DFT results

Ca3Al2P4 (C2/c) by HSE06 => ΔH_f -1.13 eV per atom